{"formula": "(211) antiperovskite Ca3BiN surface", "xc": "r²SCAN+rVV10", "surface energy [J/m2]": 1.16}